Calculated properties

HSE06 predicts that the (110) surface of Ag2ClBr [I-42d] (4.2 Å film) has a CBM depth below vacuum of 3.51 eV.
r²SCAN+SOC predicts that a (110) slab of tetragonal Nb1 Zn5 Zr4 [P4/mmm, #123] (7.1 Å thick layer) (remark: doubtful: it includes the strain energy of another functional's geometry) has a surface energy of 1.79 J m⁻².
HSE12s predicts that a sheet of HfZr2S3Te3 [P1] (1 layer) has a theoretical bandgap of 0.32 eV.
PBEsol gives a (100) slab of tetragonal Al3 V4 [I4/mmm, #139] (7.8 Å thick layer) an average DOS within approximately ±0.2 eV of the Fermi level of 0.901 states/eV per atom.
HSE06 predicts that a (110) slab of tetragonal Ga1 Ru4 Sc5 [P4/mmm, #123] (9.1 Å thick layer) has an average DOS within approximately ±0.2 eV of the Fermi level of 0.525 states/eV per atom.
PET-MAD-S 1.6+D3(BJ) (machine-learned potential) gives a freestanding sheet of rhombohedral chromium disulfide (CrS2) [R3m, #160] (2-layer-thick film) a cleavage energy Ecl of 0.42 J m⁻².
r²SCAN+rVV10 gives a neutral Mg vacancy (site 2 of 2) in Mg2CdHgTe4 [I-4] (32-atom cell, from the pure elements) (remark: doubtful: it includes the strain energy of another functional's geometry) a ΔEf of 3.93 eV.
PBEsol gives BaSrCaPbSe4 [P2/m] (remark: doubtful) a reciprocal of the direction-averaged inverse hole effective mass of 0.472 m0.
r2SCAN predicts that Ir4Co [R-3m] has an elastic stiffness c13 of 165.3 GPa, an elastic stiffness c33 of 634.7 GPa, an elastic stiffness c44 of 169.8 GPa, a largest atomic spin magnetic moment of 1.959 μB, a ν (Hill average) of 0.248 and an isotropic aggregate VP of 5.492 km s⁻¹.
DD-RSH-CAM predicts that Ge substituting for P in Mg2Si2PAs3 [C2] (1 in 4) has a theoretical occupied-unoccupied gap of 0.920 eV, a net magnetic moment of the simulation cell (spin only) of 1 μB and a largest atomic spin magnetic moment of 0.242 μB.
rMS-RPBEl predicts that a (10-10) slab of hexagonal Mg3 Rh2 Ru1 Sn3 [P-62m, #189] (6.5 Å thick layer) has an average DOS within approximately ±0.2 eV of the Fermi level of 0.575 states/eV per atom.
HSE06 gives the (110) surface of RhZnSb [F-43m] (12.8 Å film) (remark: doubtful: it includes the strain energy of another functional's geometry) a surface energy of 0.99 J m⁻².
MS-PBEl predicts that titanium on the scandium site (Ti_Sc) in trigonal N4 Sc2 Zr3 [P-3m1, #164] (1 in every 8 substituted) (remark: doubtful: it includes the strain energy of another functional's geometry) has a ΔE_sub of 0.78 eV.
BEEF-vdW predicts that Sn substituting for Ga in Sc4RuCu2Ga [R-3m] (1 in 4) has a ΔE_sub of 0.12 eV.
HSE06 predicts that lead on the vanadium site (Pb_V) in zircon-type yttrium vanadate (1 in every 6 substituted) has a theoretical occupied-unoccupied gap of 0.000 eV.
HISS gives the (10-11) surface of BaCa2P2 [P-3m1] (14.5 Å film) an ionization potential of 3.76 eV.